Calculated properties

Within PBE+D3(BJ), Sn3ZnO4 in P4mm (at a pressure of 1.5 GPa) is found to have a V/N of 16 Å3/atom.

SnSiO4 in Cmmm (+2% biaxial strain in the (001) plane) was studied in PBEsol, where its V/N equals 10 Å3/atom.